ωB97X-D3(BJ) gives gaseous CoCp(NMe3)⁻ (quartet, in loosely held pieces, anion of: (cyclopentadienyl)(trimethylamine)cobalt) (remark: the ion is at best metastable) a shortest Co-C distance of 2.219 Å and a Co-N distance of 4.868 Å.